Simulation summary

Formula & Symmetry & Case & Theory & Remark & Result \\
\hline
amorphous multicomponent oxide with In, Ga and Zn cations in a mole ratio of 3:1:1 & - & Ga atom (neighbours O at 1.82, 1.84 and 1.94 Å; H at 1.56 Å; nearest metal In at 3.05 Å; 1.56 Å from the defect) at interstitial H (charge -1; as H on metal; nearest metals Ga at 1.6 Å, Ga at 2.1 Å, Ga at 3.1 Å, In at 3.2 Å and In at 3.2 Å) & LAK ΔSCF on r2SCAN geometries & not checked against measurements; a learned potential made the glass; usually not the lowest form at this charge; without the cell's charged background, about 0.2 eV higher per unit of positive charge & core-electron binding energy shift ΔCEBE of Ga 2p from the Ga mean in the defect-free film -0.77 eV \\
lone Ru adatom on the Mn-alloyed W(110) surface, with Mn in 25% of top-layer sites & - & - & transition-state theory on PBEsol & not checked against measurements; the added element's arrangement is assumed & adatom hop rate per path along the easy diffusion direction at 25 °C 0.00044 s⁻¹; adatom hop rate per path along the easy diffusion direction at 100 °C 0.59 s⁻¹; adatom hop rate per path along the easy diffusion direction at 250 °C 2200 s⁻¹; adatom hop rate per path along the easy diffusion direction at 400 °C 210000 s⁻¹ \\
clean m-HfO2(-111) & - & etch step SF6(g) → 3 F (each on 1 Hf) + SF3 (near the surface, with no covalent bond to it), where the SF3 is held as a cation (SF6 breaking its S-F bond), simulation cell with a 1.31 nm² cross-section parallel to the surface & RPBE//r2SCAN+rVV10 & not checked against measurements & reactant adsorption energy before reaction (negative means binding) 0.32 eV \\
reaction Si(CF3)F(g) + e⁻ → Si(CF3)⁺(g, rearranged) + F⁻(g) + e⁻ & - & - & PBE0-D3(BJ)//ωB97X-D3(BJ) & not checked against measurements & reaction threshold energy from thermochemistry at 0 K 9.61 eV \\
adsorbed MoI2 on the Mo–Si-terminated t-MoSi2(110) surface (t = tetragonal) & - & - & optB88-vdW//rev-vdW-DF2 & the same calculation in rev-vdW-DF2 missed its lab check & formation energy relative to Mo(s), HI(g) and H2(g) -3.02 eV \\
gas-phase dissociation ZrCl4(NCMe)⁻ (in loosely held pieces) → ZrCl4⁻ + MeCN & - & NCMe: acetonitrile & ωB97M-V//ωB97X-D3(BJ) & not checked against measurements & dissociation energy (T = 0 K) 0.41 eV \\
H2O adsorbed on bare Re(0001) & - & coverage 0.95 per nm², intact & vdW-DF2 & - & shortest O-Re bond length between adsorbate and surface 2.48 angstrom \\
one N atom replacing one O atom in amorphous In-Ga oxide (In:Ga atomic ratio 2:1) & - & relative to half a molecule each of N2 and O2, electron chemical potential at the CBM, O site with original nearest neighbours Ga at 1.87, 1.89 Å and In at 2.41, 2.47 Å & HSE06 & a learned potential made the glass; not checked against measurements, and a related check on crystals missed; one site in one model & defect formation energy E^f[X^q] for q = +1 5.76 eV; defect formation energy E^f[X^q] for q = -1 3.17 eV \\
amorphous InGaZnO4 with a low mass density of 4.75 g cm⁻³ & - & O atom (bonded to 1 In and 3 Ga; 3.66 Å from the defect) at an O vacancy (charge 0; the missing O was bonded to 1 In, 1 Ga and 2 Zn; nearest metals Zn at 2.1 Å, Ga at 2.2 Å, In at 2.3 Å, Zn at 2.4 Å and Zn at 3.0 Å) & HSE06 on r2SCAN geometries & such values missed their lab check; a learned potential made the glass & C_Q(¹⁷O) 5.06 MHz \\
one Rh adatom on free-standing monolayer h-BN with a four-atom hole (one N and its three neighbours) whose 6 rim atoms each carry one H & - & - & rev-vdW-DF2 on r2SCAN+rVV10 geometries & not checked against measurements & penetration barrier through the sheet from the landing site 0.44 eV; trans-sheet penetration energy barrier measured from the deepest adsorption or binding site 0.45 eV \\
Os & P6_3/mmc & free-standing [0001] nanowire (d = 0.46 nm), 5-atom repeat unit & r2SCAN & the relaxation wasn't fully converged; magnetic here, unlike the bulk, perhaps spuriously; functionals differ widely on its moments; a lower magnetic state may have been missed & maximum atomic magnetic moment 0.93 μ_B; lowest signed atom-resolved magnetic moment (positive along the largest moment) -0.04 μ_B; Σμ_i over all atoms in the 5-atom cell 1.19 μ_B \\
Si-I & - & carbon–zinc complex (CSi–ZnSi), charge -2, C3v symmetry, atom: the defect's C, with 3 Si and 1 Zn as neighbours & r2SCAN & - & largest eigenvalue of the on-site force-constant matrix (all other atoms held fixed) 17.5 eV/Å²; self-force constant along the middle principal axis with the rest of the lattice frozen 17.2 eV/Å²; on-site force constant along the softest direction (all other atoms fixed) 9.49 eV/Å² \\
C & Fd-3m & lanthanum at a substitutional site (LaC), N_defect = 1e20 cm^-3, charge state +1, free-carrier scattering omitted & PBEsol (partly with r2SCAN force constants) + T-matrix and Boltzmann transport & the same calculation in r2SCAN missed its lab check on dopants that give free carriers; from a small supercell, whose images affect the defect strongly & phonon thermal conductivity at 300 K with the defect's mass mismatch but unchanged force constants 513 W/(m K); κ_lat at 300 K with the defect modeled as a pure force-constant perturbation 761 W/(m K) \\
Ta & Im-3m & randomly located oxygen interstitial defects (O_i), concentration of 3.0 per 100 host sites & PBEsol & - & ρ 17.0 g cm⁻³; volume dilatation referred to a perfect lattice of as many sites (uncertain by no less than 0.5 percentage points) 1.1 % \\
the reaction CCCHCC* → CHCC* + C2* on Al/Ni-terminated NiAl(110) & - & - & rev-vdW-DF2 & this method missed its lab check & transition-state energy relative to the adsorbed reactant 1.71 eV \\
OH-terminated amorphous SiO2 (4.1 OH nm⁻²) & - & reaction O-[C4H12NSi]* + Ta(NMe2)5 → O-Ta(NMe2)4* + [C4H12NSi]NMe2 (Ta(NMe2)5 = pentakis(dimethylamido)tantalum) at a full inhibitor layer of bis(dimethylamino)dimethylsilane (bound by SiMe2(NMe2)2 + H* → SiC4H12N* + C2H7N; 2.1 per nm²), less one molecule per cell,, cell footprint 1.45 nm² & HSE06-D3(BJ)//r2SCAN+rVV10 & not checked against measurements; from a constrained structure, not a true saddle; one patch of a glass that a learned potential made; the reference layer relaxed to a lower form; the slab has a lower form & transition-state energy relative to the separated reactants 1.10 eV; activation barrier relative to the adsorbed state 2.07 eV \\